Simulation summary

crystal	space group	case	theory	surface energy [J/m2]
Y4InSe3	I4/mmm	(100) surface, 5.8 Å film	GGA-PBEsol	0.67